DFT results

Rh in Fm-3m, B migration by the interstitial mechanism, path: the lowest for long-range travel | DFT (PBEsol) | barrier height for migration: 2.31 eV
AlBrCl2* dissociation to AlCl2* + Br* on the (110) face of the γ phase of TiAl, Al-terminated | harmonic transition-state theory on rev-vdW-DF2 (remark: this method missed its lab check on barriers) | log10 kf(200 °C) in s⁻¹: 11.3 | log10 kf(300 °C) in s⁻¹: 11.5 | log10 kf(400 °C) in s⁻¹: 11.7 | log10 kb (s⁻¹ per site, unit coverages) at 300 °C: 11.6 | log10 of the reaction probability per incident gas molecule at 300 °C: 0.0
a-InGaZnO4 obtained at a quenching rate of 3 K ps⁻¹, nearest metal to an H on metal at an O vacancy holding one H (charge +1) | r2SCAN ΔSCF (remark: not checked against measurements; a learned potential made the glass; some sites include a lasting rearrangement of the glass) | In 3d ΔBE spread (1σ over the 5 selected sites that are In): 0.41 eV | Zn 2p ΔBE spread (1σ over the 7 selected sites that are Zn): 0.31 eV
amorphous Si3N4 with 4.3 NH2 and 4.3 NH per nm², dicarbonyl(cyclopentadienyl)cobalt adsorbed, 1.16 nm² cell | ωB97M-V//r2SCAN+rVV10 (remark: not checked against measurements; one patch of a glass that a learned potential made; the slab has a lower form) | molecular ΔE_ads (negative for binding): -0.77 eV
reaction Ru(EtCp)(dmpd)* → Ru(dmpd)* + (EtCp)* on Ru(0001) precovered with 0.6 dmpd per nm², 1.59 nm² cell, dmpd: 2,4-dimethylpentadienyl | harmonic transition-state theory on optB88-vdW//rev-vdW-DF2 (remark: the same calculation in rev-vdW-DF2 missed its lab check on clean surfaces' barriers; DFT didn't follow the whole path; the saddle is mainly another motion than the bond's breaking; may be too fast, as any rise to the separated fragments isn't counted) | log10 kf(200 °C) in s⁻¹: 0.8 | log10 kf(300 °C) in s⁻¹: 2.8 | log10 kf(400 °C) in s⁻¹: 4.3
SiH3(NMe2) adsorbed on bare Si(100), with buckled dimers (p(2×2)), coverage 0.85 per nm², intact | RPA@PBEsol//r2SCAN+rVV10 (remark: not checked against measurements; at best metastable, as a reacted form is lower in r2SCAN+rVV10) | electronic adsorption energy ΔE_ads, exothermic negative: -1.59 eV
TiN(111), with a full layer of O in the places of the next N, and H on one O in three, RuO4 adsorbed, 0.93 nm² cell | optB88-vdW//r2SCAN+rVV10 (remark: not checked against measurements; includes a rearrangement of the surface) | molecular ΔE_ads (negative for binding): -3.15 eV
HfZrO4 in Cmmm, As on O's site, on the 4g site with 1 Hf + 2 Zr neighbours at a mean 2.10 Å | r2SCAN with HSE06 band edges (remark: an unsure finite-size correction; the host's gap may be too narrow; this method missed its lab check) | (5+/3+) CTL above the VBM: 2.58 eV | (5+/3+) CTL below the CBM: 2.72 eV
substitutional fluorine impurity (F_O) in an amorphous oxide of In and Zn in the atomic ratio 1:1, in place of an O atom that was bonded to four In atoms at 2.10, 2.14, 2.17 and 2.18 Å | HSE06 (relaxed in HSE06) (remark: a learned potential made the glass; not checked against measurements; one site in one model) | (1+/1-) CTL below the CBM: -1.19 eV
gas-phase dissociative ionization e⁻ + GaMe2F → GaMeF + CH3⁺ + 2 e⁻ | B2GP-PLYP-D3(BJ)//ωB97X-D3(BJ) (remark: not checked against measurements) | reaction threshold energy from thermochemistry at 0 K: 12.94 eV
reaction BHCl2⁺(g) → BCl2(g) + H⁺(g) | ωB97M-V//ωB97X-D3(BJ) (remark: not checked against measurements) | dissociation energy at 0 K: 6.66 eV
La-doped wurtzite GaN with La on 16.7% of cation sites, film orientation (0001), +2% biaxial strain, Ga40La8N48 simulation cell, one quasi-random structure | r2SCAN+rVV10 | average Bader charge of Ga: 1.61 e | average Bader charge of La: 1.87 e | average Bader charge of N: -1.66 e
reaction tmeda* + O* → CH3N(CH3)CH2CHN(CH3)CH3* + OH* on Ni(111), tmeda: tetramethylethylenediamine | RPBE//rev-vdW-DF2 (remark: not checked against measurements) | ΔEr (each adsorbed species calculated separately): 0.19 eV
dissociation of adsorbed cyclo[CH2CH2CH2CH2CH] into cyclo[CH2CH2CH2CHCH]* and H* on Mo(110) | RPBE//rev-vdW-DF2 | barrier height from the adsorbed reactant to the transition state: 0.30 eV
wurtzite Al0.75Sc0.25N with Ca on 2.08% of the cation sites and Zr on 2.08% of the cation sites, stress-free, one quasi-random Al34Sc12ZrCaN48 cell | r2SCAN+rVV10 | mean basal-plane Born effective charge of Zr (⊥ c): 3.97 e | mean c-axis Born effective charge of Zr: 4.38 e | mean basal-plane Born effective charge of N (⊥ c): -2.73 e | mean c-axis Born effective charge of N: -2.88 e
α-cristobalite SiO2(101) slab bearing 4.9 single silanols (≡Si-OH) per square nanometer of surface, band of the O-H stretch of weakly hydrogen-bonded OH bonded to Si (one mode per cell) at the reacting site after the step O-H* + Hf(OMe)4 → O-Hf(OMe)3* + MeOH, 1.6 nm² supercell | rev-vdW-DF2 (remark: the product may have lower forms) | mean bond distance of the stretching bonds: 0.977 Å
freestanding HfO2 membrane with (101) faces and 6 cation layers, derived from the tetragonal P42/nmc polymorph, indexed on a 3.6 × 3.6 × 5.2 Å cell, 1×2 cell, bare, doped with 2 La for Hf and 1 O vacancy per 89 Å² cell, dopants in the outermost cation layer | r2SCAN on r2SCAN+rVV10 geometries (remark: not checked against measurements; the doped film is only metastable) | La doping energy ΔE with uptake of La2O3 (hexagonal) and release of HfO2 (monoclinic): -1.767 eV per La | E_vac offset change vs. undoped film (dopant-side face − far face): -0.62 eV
the gas-phase dissociative electron attachment e⁻ + TaFCl → TaF + Cl⁻ | PBE0-D3(BJ)//ωB97X-D3(BJ) (remark: not checked against measurements; a ground state's spin is unsure) | reaction threshold energy from thermochemistry at 0 K: 1.65 eV
bare (010) surface of NiSi (space group Pnma, b < a and b < c), surface Ni atom (bonded to 4 Si, and to Si of the adsorbate; level with the adsorbate-free surface's top heavy atom) beside reacted Si2Cl6 (split into Cl4Si2 (on Ni and Si) and 2 × Cl (on Si)), areal coverage of 0.89 per square nanometer | r2SCAN+rVV10 (remark: the thin slab distorts; the surface is metastable, as it has a lower form; other products may be lower) | smallest bonded Ni–Si distance: 2.22 Å | largest bond length d(Ni–Si): 2.29 Å | substrate–adsorbate bond distance d(Ni–Si): 2.20 Å
ZnBr⁻ + Cl dissociation channel of electron attachment to an isolated ZnClBr molecule | ωB97M-V//ωB97X-D3(BJ) (remark: not checked against measurements) | reaction threshold energy from thermochemistry at 0 K: 2.14 eV
amorphous multicomponent oxide with In, Ga and Zn cations in a mole ratio of 3:1:1, O atom (neighbours Ga at 1.85 Å (which has 4 O), Zn at 1.95 Å (4 O), In at 2.24 Å (6 O), In at 2.30 Å (5 O)), defect-free, melt-quenched sample 4, broadened by 1 eV, energy scale aligned to the experimental peak of ZnO | LAK with a full core hole on r2SCAN geometries (remark: such values missed their lab check; a learned potential made the glass) | O K-edge XANES onset energy at σ = 0.25 Mb: 532.17 eV | O K-edge XAS centroid (528–548 eV): 538.66 eV | photon energy of the 1st of 4 absorption maxima at the oxygen K edge: 534.8 eV | energy of the 2nd of 4 peaks in the O K-edge XANES: 537.4 eV | O K-edge absorption peak energy (3rd of 4 peaks): 540.3 eV | O K-edge XANES peak energy (peak 4 of 4): 547.1 eV
N(CH3)2/TaSi2(10-12) (Si-terminated) | r2SCAN+rVV10//rev-vdW-DF2 (remark: the same calculation in rev-vdW-DF2 missed its lab check) | E_form (ref. CH4(g), NH3(g), H2(g)): 0.73 eV
wurtzite GaN, F_N, charge +1, spin 1/2, about Cs symmetry, nucleus: N with 4 Ga at 1.94 to 1.95 Å, 1.95 Å from the atom with the most spin | r2SCAN on HSE06 geometries (remark: this charge is never the stable one; in a test radical the isotropic part was over 25% off the all-electron value) | ¹⁴N Fermi contact hyperfine constant: 33.8 MHz | b(¹⁴N) in A∥ = a + 2b: 3.35 MHz
amorphous multicomponent oxide with In, Ga and Zn cations in a mole ratio of 2:1:3, Zn atom (bonded to 4 O; 3.49 Å from the defect) at interstitial H (charge -1; as a hydroxyl; nearest metals Zn at 2.5 Å, Zn at 2.6 Å, In at 2.7 Å, In at 2.9 Å and Zn at 2.9 Å) | r2SCAN meta-GGA (remark: such values missed their lab check; a learned potential made the glass; it may ionize in a larger cell; metals trap two of the electrons, and in HSE06 such forms are almost never as stable as charge +1) | ⁶⁷Zn quadrupole coupling constant (C_Q): 22.6 MHz | asymmetry parameter of the nuclear quadrupole interaction: 0.51